Calculated properties

When the B_C defect (site 3 of 6) in ZrNb3Si2C6 (space group P3m1) (1 of 18 replaced) is calculated with PBE, the substitution energy E_sub is 0.9 eV.
We ran PET-OMAD-S (machine-learned potential) on the Cl_Br defect in Cu2SeBr (space group R3m) (1 of 7 replaced) and found that its substitution energy E_sub is -0.2 eV.
When Pb substituting for Ga in GaAlSb2 (space group P-4m2) (1 in 8) is calculated with MACE-MPA-0+D3(BJ) (machine-learned potential), the substitution energy E_sub is 0.9 eV.
When the Ta_Hf defect in HfFe2 (space group Fd-3m) (1 of 8 replaced) is calculated with r2SCAN, the substitution energy E_sub is 0.6 eV.
When the Al_Hg defect (next to 1 Se and 5 Te) in SnHgSeTe (space group Pm) (doped at 1 in 8, biaxially strained by -1.6% in the (100) plane (tetragonal {100})) is calculated with LDA (remark: doubtful), the substitution energy E_sub is -0.6 eV.
We ran optB88-vdW on the Mg_Al defect in InAlPAs (space group Pmm2) (1 of 8 replaced) (remark: doubtful: it includes the strain energy of another functional's geometry) and found that its substitution energy E_sub is 0.8 eV.
We ran PBE on the S_C defect (next to 4 Nb and 2 Sc) in Sc2Nb2BC (space group Cm) (1 of 4 replaced) and found that its substitution energy E_sub is -1.1 eV.
We ran MACE-MPA-0 (machine-learned potential) on the Al_Si defect (site 2 of 2) in ordered Si0.5Ge0.5 (space group P63mc) (1 of 16 replaced) and found that its substitution energy E_sub is 0.3 eV.
When the C_N defect in In3NPAs (space group P3m1) (1 of 4 replaced) is calculated with rSCAN (remark: doubtful: it includes the strain energy of another functional's geometry), the substitution energy E_sub is 1.9 eV.
When Se substituting for N (site 4 of 8) in GeSi2N4 (space group Pm) (1 in 16) is calculated with rVV10 (remark: doubtful: it includes the strain energy of another functional's geometry), the substitution energy E_sub is 5.5 eV.
We ran MACE-MPA-0 (machine-learned potential) on the Ge_B defect in ScBS3 (space group I-4m2) (1 of 5 replaced) and found that its substitution energy E_sub is -0.9 eV.
We ran r2SCAN on the S_C defect (next to 2 Mo, 3 Ta and 1 W) in Ta2WMoC4 (space group C2) (1 of 12 replaced) and found that its substitution energy E_sub is -1.1 eV.